First-principles data

Formula & Space group & Theory & Average bond length from Si to its 10 closest atoms [Å] & Average bond length from Ge to its 10 closest atoms [Å] \\
\hline
Mo$_{3}$Si$_{4}$Ge$_{2}$ & C2, No. 5 & DFT (r2SCAN) & 2.645 & 2.656 \\
VMoSi3Ge & Cm & DFT (r2SCAN) & 2.616 & 2.630 \\